According to Boltzmann equation in r2SCAN+rVV10, with Sr's mass set to 40.1, orthorhombic Sn2Sr5As6 in Pbam (temperature: 300, mass of: Sr, mass: 40.1) has a directionally averaged κL at 300 K from the r2SCAN phonon BTE with one element's mass altered of 2.14 W m-1 K-1, a maximum directional κL at 300 K from the r2SCAN phonon Boltzmann transport equation with one element's mass modified of 3.41 W m-1 K-1, a minimum over directions of the lattice thermal conductivity κl at 300 K from r2SCAN Boltzmann transport with mass substitution on one element of 1.48 W m-1 K-1, a lattice thermal conductivity anisotropy κ_max/κ_min at 300 K with one element's mass changed (BTE, r2SCAN) of 2.31, a κ_lat (avg., isotopically pure, 300 K, r2SCAN-BTE, mass of one element modified) of 2.15 W m-1 K-1 and an average phonon linewidth-to-frequency ratio at 300 K from the r2SCAN Boltzmann transport equation with the mass of one element modified of 1.46 %.
At the Boltzmann equation in r2SCAN+rVV10, with Hg's mass set to 112.4 level, MgHg2ZnSe4 in I-4 (temperature: 300, mass of: Hg, mass: 112.4) shows a directionally averaged κL at 300 K from the r2SCAN phonon BTE with one element's mass altered of 0.91 W m-1 K-1, a maximum directional κL at 300 K from the r2SCAN phonon Boltzmann transport equation with one element's mass modified of 1.01 W m-1 K-1, a minimum over directions of the lattice thermal conductivity κl at 300 K from r2SCAN Boltzmann transport with mass substitution on one element of 0.86 W m-1 K-1, a lattice thermal conductivity anisotropy κ_max/κ_min at 300 K with one element's mass changed (BTE, r2SCAN) of 1.18, a κ_lat (avg., isotopically pure, 300 K, r2SCAN-BTE, mass of one element modified) of 0.92 W m-1 K-1 and an average phonon linewidth-to-frequency ratio at 300 K from the r2SCAN Boltzmann transport equation with the mass of one element modified of 5.70 %.
According to Boltzmann equation in r2SCAN, with Mg's mass set to 112.4, orthorhombic Cd2MgS3 in Cmc21 (temperature: 300, grain: 20, mass of: Mg, mass: 112.4) has a directionally averaged κL at 300 K from the r2SCAN phonon BTE with one element's mass altered of 11.80 W m-1 K-1, a maximum directional κL at 300 K from the r2SCAN phonon Boltzmann transport equation with one element's mass modified of 12.68 W m-1 K-1, a minimum over directions of the lattice thermal conductivity κl at 300 K from r2SCAN Boltzmann transport with mass substitution on one element of 11.01 W m-1 K-1, a lattice thermal conductivity anisotropy κ_max/κ_min at 300 K with one element's mass changed (BTE, r2SCAN) of 1.15, a κ_lat (avg., isotopically pure, 300 K, r2SCAN-BTE, mass of one element modified) of 12.49 W m-1 K-1 and an average phonon linewidth-to-frequency ratio at 300 K from the r2SCAN Boltzmann transport equation with the mass of one element modified of 0.65 %.
According to Boltzmann equation in r2SCAN+rVV10, with Ga's mass set to 114.8, trigonal GaSiS3 in P-31m (temperature: 300, mass of: Ga, mass: 114.8) has a directionally averaged κL at 300 K from the r2SCAN phonon BTE with one element's mass altered of 2.96 W m-1 K-1, a maximum directional κL at 300 K from the r2SCAN phonon Boltzmann transport equation with one element's mass modified of 3.66 W m-1 K-1, a minimum over directions of the lattice thermal conductivity κl at 300 K from r2SCAN Boltzmann transport with mass substitution on one element of 1.58 W m-1 K-1, a lattice thermal conductivity anisotropy κ_max/κ_min at 300 K with one element's mass changed (BTE, r2SCAN) of 2.32, a κ_lat (avg., isotopically pure, 300 K, r2SCAN-BTE, mass of one element modified) of 2.99 W m-1 K-1 and an average phonon linewidth-to-frequency ratio at 300 K from the r2SCAN Boltzmann transport equation with the mass of one element modified of 4.03 %.
According to Boltzmann equation in r2SCAN, with Hg's mass set to 65.4, monoclinic HgCu2SiTe2S2 in C2 (temperature: 300, mass of: Hg, mass: 65.4) has a directionally averaged κL at 300 K from the r2SCAN phonon BTE with one element's mass altered of 2.28 W m-1 K-1, a maximum directional κL at 300 K from the r2SCAN phonon Boltzmann transport equation with one element's mass modified of 2.48 W m-1 K-1, a minimum over directions of the lattice thermal conductivity κl at 300 K from r2SCAN Boltzmann transport with mass substitution on one element of 1.91 W m-1 K-1, a lattice thermal conductivity anisotropy κ_max/κ_min at 300 K with one element's mass changed (BTE, r2SCAN) of 1.30, a κ_lat (avg., isotopically pure, 300 K, r2SCAN-BTE, mass of one element modified) of 2.29 W m-1 K-1 and an average phonon linewidth-to-frequency ratio at 300 K from the r2SCAN Boltzmann transport equation with the mass of one element modified of 3.59 %.
At the Boltzmann equation in r2SCAN+rVV10, with Ga's mass set to 114.8 level, tetragonal AlGa2Sb3 in I-4m2 (temperature: 300, mass of: Ga, mass: 114.8) shows a directionally averaged κL at 300 K from the r2SCAN phonon BTE with one element's mass altered of 18.80 W m-1 K-1, a maximum directional κL at 300 K from the r2SCAN phonon Boltzmann transport equation with one element's mass modified of 21.43 W m-1 K-1, a minimum over directions of the lattice thermal conductivity κl at 300 K from r2SCAN Boltzmann transport with mass substitution on one element of 13.56 W m-1 K-1, a lattice thermal conductivity anisotropy κ_max/κ_min at 300 K with one element's mass changed (BTE, r2SCAN) of 1.58, a κ_lat (avg., isotopically pure, 300 K, r2SCAN-BTE, mass of one element modified) of 19.16 W m-1 K-1 and an average phonon linewidth-to-frequency ratio at 300 K from the r2SCAN Boltzmann transport equation with the mass of one element modified of 0.55 %.
At the Boltzmann equation in r2SCAN+D4, with Si's mass set to 72.6 level, orthorhombic SiSe in Pnma (temperature: 300, mass of: Si, mass: 72.6) shows a directionally averaged κL at 300 K from the r2SCAN phonon BTE with one element's mass altered of 2.61 W m-1 K-1, a maximum directional κL at 300 K from the r2SCAN phonon Boltzmann transport equation with one element's mass modified of 5.32 W m-1 K-1, a minimum over directions of the lattice thermal conductivity κl at 300 K from r2SCAN Boltzmann transport with mass substitution on one element of 0.74 W m-1 K-1, a lattice thermal conductivity anisotropy κ_max/κ_min at 300 K with one element's mass changed (BTE, r2SCAN) of 7.20, a κ_lat (avg., isotopically pure, 300 K, r2SCAN-BTE, mass of one element modified) of 2.66 W m-1 K-1 and an average phonon linewidth-to-frequency ratio at 300 K from the r2SCAN Boltzmann transport equation with the mass of one element modified of 1.70 %.
According to Boltzmann equation in r2SCAN, with Mg's mass set to 137, trigonal MgBaO2 in P3121 (temperature: 300, mass of: Mg, mass: 137.0) has a directionally averaged κL at 300 K from the r2SCAN phonon BTE with one element's mass altered of 3.69 W m-1 K-1, a maximum directional κL at 300 K from the r2SCAN phonon Boltzmann transport equation with one element's mass modified of 4.33 W m-1 K-1, a minimum over directions of the lattice thermal conductivity κl at 300 K from r2SCAN Boltzmann transport with mass substitution on one element of 3.37 W m-1 K-1, a lattice thermal conductivity anisotropy κ_max/κ_min at 300 K with one element's mass changed (BTE, r2SCAN) of 1.28, a κ_lat (avg., isotopically pure, 300 K, r2SCAN-BTE, mass of one element modified) of 3.72 W m-1 K-1 and an average phonon linewidth-to-frequency ratio at 300 K from the r2SCAN Boltzmann transport equation with the mass of one element modified of 2.26 %.
According to Boltzmann equation in r2SCAN+rVV10, with Bi's mass set to 75, rhombohedral BiAlCdTe in R3m (temperature: 300, mass of: Bi, mass: 75.0) has a directionally averaged κL at 300 K from the r2SCAN phonon BTE with one element's mass altered of 6.21 W m-1 K-1, a maximum directional κL at 300 K from the r2SCAN phonon Boltzmann transport equation with one element's mass modified of 6.60 W m-1 K-1, a minimum over directions of the lattice thermal conductivity κl at 300 K from r2SCAN Boltzmann transport with mass substitution on one element of 5.42 W m-1 K-1, a lattice thermal conductivity anisotropy κ_max/κ_min at 300 K with one element's mass changed (BTE, r2SCAN) of 1.22, a κ_lat (avg., isotopically pure, 300 K, r2SCAN-BTE, mass of one element modified) of 6.29 W m-1 K-1 and an average phonon linewidth-to-frequency ratio at 300 K from the r2SCAN Boltzmann transport equation with the mass of one element modified of 1.30 %.
According to Boltzmann equation in r2SCAN, with Si's mass set to 72, AlSiP in R3m (temperature: 300, mass of: Si, mass: 72.0) has a directionally averaged κL at 300 K from the r2SCAN phonon BTE with one element's mass altered of 53.40 W m-1 K-1, a maximum directional κL at 300 K from the r2SCAN phonon Boltzmann transport equation with one element's mass modified of 62.91 W m-1 K-1, a minimum over directions of the lattice thermal conductivity κl at 300 K from r2SCAN Boltzmann transport with mass substitution on one element of 34.38 W m-1 K-1, a lattice thermal conductivity anisotropy κ_max/κ_min at 300 K with one element's mass changed (BTE, r2SCAN) of 1.83, a κ_lat (avg., isotopically pure, 300 K, r2SCAN-BTE, mass of one element modified) of 54.90 W m-1 K-1 and an average phonon linewidth-to-frequency ratio at 300 K from the r2SCAN Boltzmann transport equation with the mass of one element modified of 0.34 %.
According to Boltzmann equation in r2SCAN, with Cu's mass set to 157.7, CuHgInTe3 in C2221 (temperature: 300, mass of: Cu, mass: 157.7) (remark: without scattering by electrons) has a directionally averaged κL at 300 K from the r2SCAN phonon BTE with one element's mass altered of 1.53 W m-1 K-1, a maximum directional κL at 300 K from the r2SCAN phonon Boltzmann transport equation with one element's mass modified of 1.71 W m-1 K-1, a minimum over directions of the lattice thermal conductivity κl at 300 K from r2SCAN Boltzmann transport with mass substitution on one element of 1.20 W m-1 K-1, a lattice thermal conductivity anisotropy κ_max/κ_min at 300 K with one element's mass changed (BTE, r2SCAN) of 1.43, a κ_lat (avg., isotopically pure, 300 K, r2SCAN-BTE, mass of one element modified) of 1.54 W m-1 K-1 and a lattice thermal conductivity along the a axis at 300 K from the Boltzmann transport equation in r2SCAN with the atomic mass of one element changed of 1.20 W m-1 K-1.
At the Boltzmann equation in r2SCAN, with Se's mass set to 32.1 level, ZnInPSe in R3m (temperature: 300, mass of: Se, mass: 32.1) shows a directionally averaged κL at 300 K from the r2SCAN phonon BTE with one element's mass altered of 23.78 W m-1 K-1, a maximum directional κL at 300 K from the r2SCAN phonon Boltzmann transport equation with one element's mass modified of 24.14 W m-1 K-1, a minimum over directions of the lattice thermal conductivity κl at 300 K from r2SCAN Boltzmann transport with mass substitution on one element of 23.60 W m-1 K-1, a lattice thermal conductivity anisotropy κ_max/κ_min at 300 K with one element's mass changed (BTE, r2SCAN) of 1.02, a κ_lat (avg., isotopically pure, 300 K, r2SCAN-BTE, mass of one element modified) of 24.40 W m-1 K-1 and an average phonon linewidth-to-frequency ratio at 300 K from the r2SCAN Boltzmann transport equation with the mass of one element modified of 1.57 %.